Simulation summary

DFT (r2SCAN) predicts that rhombohedral N8Na4RuU3 [R-3m] has an electrons per atom (filled shells, N 2p) of 3.8 and a band centre from the valence band top (filled shells, N 2p) of -3.30 eV.
r2SCAN+rVV10 gives Ba3Pd4Sb4 [Pmmm] a states at the Fermi level per eV per atom of its element (Ba 5d) of 0.26, a states at the Fermi level per eV per atom of its element (Pd 4d) of 0.17, a states at the Fermi level per eV per atom of its element (Sb 5s) of 0.021 and a states at the Fermi level per eV per atom of its element (Sb 5p) of 0.40.
DFT (r2SCAN) gives rhombohedral AgNiSe2 [R-3m] a field gradient Vzz (Ag) of -1.59 ×10²¹ V/m², a field gradient's asymmetry (Ag) of 0.00, a field gradient Vzz (Ni) of 0.94 ×10²¹ V/m², a field gradient's asymmetry (Ni) of 0.00, a quadrupole coupling size (Ni) of 3.69 MHz and a highest NQR line (Ni) of 1.85 MHz.
DFT (r2SCAN) gives hexagonal Al3CoY10 [P63/mmc] a states at the Fermi level per eV per atom of its element (Y 4d) of 0.77, a states at the Fermi level per eV per atom of its element (Co 3d) of 0.33 and a states at the Fermi level per eV per atom of its element (Al 3p) of 0.45.
hybrid DFT (HSE06) predicts that monoclinic As4Ca3Ga2 [C2/c] has a calculated least direct gap of 1.36 eV and a calculated band gap with spin-orbit coupling of 1.20 eV.
r2SCAN+rVV10 gives triclinic Cl8H2RbRu [P-1] an energy of formation of -0.98 eV/atom.
DFT (r2SCAN) predicts that tetragonal Au4Ga3GeY2 [P-4m2] has a plasma frequency of 5.52 eV, a rms Fermi velocity of 7.46 ×10⁵ m/s, a resistivity times mean free path of 12.7 ×10⁻¹⁶ Ω m², a lowest plasma frequency of 5.07 eV, a highest plasma frequency of 5.74 eV and a resistivity times mean free path along best axis of 11.8 ×10⁻¹⁶ Ω m².
DFT (r2SCAN) predicts that monoclinic Al2Cu2S3Te [C2] has a mean electron mass of 0.29 m_e.
DFT (r2SCAN) predicts that monoclinic C2LaO6Tl [C2/c] has a hole mass (at 20° from the normal to the ab plane) of 1.7 m_e, a hole mass (along b) of 9.1 m_e and a hole mass (at 20° from a) of 11 m_e.
DFT (r2SCAN) predicts that tetragonal Ba5Gd8O21Zn4 [I4/m] has a Curie Weiss temperature of -19 K.
DFT (r2SCAN) predicts that tetragonal MnNbTa4 [P4/mmm] has a field gradient Vzz (Nb) of 3.40 ×10²¹ V/m², a field gradient's asymmetry (Nb) of 0.00, a quadrupole coupling size (Nb) of 26.3 MHz, a highest NQR line (Nb) of 4.38 MHz, a field gradient Vzz (Mn) of -3.02 ×10²¹ V/m² and a field gradient's asymmetry (Mn) of 0.00.
r2SCAN+rVV10 gives monoclinic BeCl15K3Zr6 [C2/c] a field gradient Vzz (Be) of 0.028 ×10²¹ V/m², a field gradient's asymmetry (Be) of 0.41, a quadrupole coupling size (Be) of 0.035 MHz and a highest NQR line (Be) of 0.018 MHz.